First-principles data

According to PET-OMat-S (machine-learned potential), PtNiGeSi [P2_1/m, monoclinic] has a polycrystalline shear modulus in the Voigt-Reuss-Hill approximation of 57.58 GPa and a Young's modulus E in the Hill approximation of 152.7 GPa. At the GGA-PBE level, MoRu(11-20) surface [P-6m2, hexagonal] (5.5 Å film) shows an average nearest-neighbor distance ⟨dNN⟩ of 2.591 Å, a slab thickness between the outermost nuclei of 3.792 Å and a separation of the closest pair of atoms of 2.585 Å. At the GGA-PBEsol level, Ga2InAlO6 [Cm, monoclinic] shows an enthalpy of formation of -2.14 eV per atom. At the PET-OMat-S (machine-learned potential) level, ScHf3N [Cmcm] shows a polycrystalline shear modulus in the Voigt-Reuss-Hill approximation of 64.98 GPa, a Young's modulus E in the Hill approximation of 163.0 GPa, a highest Γ-point phonon frequency of the simulation cell of 571.5 cm^-1, a Poisson's ratio (Voigt–Reuss–Hill average) of 0.254, a vL (polycrystal) of 4.301 km/s and a transverse wave speed cT in a polycrystalline solid of 2.470 km/s. Measurements on undoped ZnO (zinc blende, F-43m) find a band gap of 3.27 eV. At the GGA-PBE level, S at the O position in zinc-blende ZnO (1 in 16) shows a calculated widest gap in the density of states around EF of 0.634 eV and a calculated gap between the highest occupied and lowest unoccupied levels of 0.634 eV. At the GGA-PBE level, As at the Se position (site 3 of 4) in HfZr2S2Se4 [P3m1, trigonal] (1 in 16) (remark: doubtful: it includes the strain energy of another functional's geometry) shows a substitutional energy of 2.31 eV. According to AM05, a neutral Ga self-interstitial in Li2GaAlGe2 [R3m, rhombohedral] (24-atom cell, from the pure elements) (remark: doubtful: it includes the strain energy of another functional's geometry) has an E_form of 1.05 eV. According to GGA-PBEsol, GeSiO4 [Pmn2_1, orthorhombic] has an orientationally averaged electronic relative permittivity εr,∞ of 3.879 and a n_avg (long-wavelength limit, mean over directions) of 1.970. According to GGA-PBEsol, NaLuS2(11-20) surface [R-3m, rhombohedral] (5.8 Å film) has a VBM depth below vacuum of 4.61 eV. At the GGA-PBE level, Co at the Cu position in AgCu2Al [Cmmm, orthorhombic] (1 in 16) shows a lattice parameter a of 5.570 Å, a unit cell dimension b of 7.007 Å, a c-axis length of 2.897 Å, an average distance from the impurity site to the 12 nearest atoms of 2.700 Å and a ΔV/V (per-atom volumes) of -0.440 %. At the HSEsol level, Mg at the Cu position in Cu2InAlO4 [P-3m1, trigonal] (1 in 8) (remark: doubtful) shows a net magnetic moment of the simulation cell (spin only) of 0.500 μ_B and a max. atomic spin moment ms of 0.047 μ_B. According to GGA-PBEsol, GeSi5 [I-4m2, tetragonal] has an enthalpy of formation of 0.01 eV per atom. According to GGA-PBE, Ti3GeO8 [Imm2, orthorhombic] (remark: doubtful: it includes the strain energy of another functional's geometry) has a ΔH_mix relative to TiO2 (I4/mmm) and GeO2 (I4/mmm) of -2.951 meV atom⁻¹. According to GGA-PBEsol, FeSi-type AuBe(001) surface (4.7 Å film) has a WF of 4.84 eV. According to PBE+D3, a neutral Te vacancy (site 2 of 5) in BiSb3STe5 [Cm, monoclinic] (30-atom cell, from the pure elements) (remark: doubtful: it includes the strain energy of another functional's geometry) has an E_form of 1.44 eV. At the SevenNet-0 (machine-learned potential) level, a neutral O interstitial in hcp Zn [P63/mmc] (36-atom cell, from the pure elements) shows an E_form of -0.65 eV. At the BLYP level, HfNi2Si2 [I4/mmm, tetragonal] (under -1.6% of biaxial strain in the (001) plane) shows a mean density of states in a window of roughly ±0.4 eV centred on EF of 0.548 states/eV per atom. At the GGA-PBE level, Ni2GeSi(010) surface [Pmn2_1, orthorhombic] (16.0 Å film) shows a mean density of states in a window of roughly ±0.2 eV centred on EF of 0.450 states/eV per atom. At the SCAN level, a nanosheet of InSb3Se4TeS (remark: doubtful) shows a VBM depth below vacuum of 5.34 eV. According to GGA-PBEsol, the (010) surface of HgZn5Te6 [Cm] (13.0 Å film) has a VBM depth below vacuum of 5.08 eV. At the GGA-PBE level, a nanosheet of AgCrP2Se6 [C2, monoclinic] (2 layers) shows a calculated energy gap of 0.73 eV. According to RPBE, WMoN(110) surface [P2/m, monoclinic] (9.9 Å film) has a WF of 3.93 eV. According to GGA-PBE, Cu substituting for Co in Li2CoCl4 [Cmmm] (1 in 4) (remark: doubtful) has a substitutional energy of 0.30 eV. According to GGA-PBEsol, linnaeite (Co3S4) has a mean density of states in a window of roughly ±0.4 eV centred on EF of 0.628 states/eV per atom.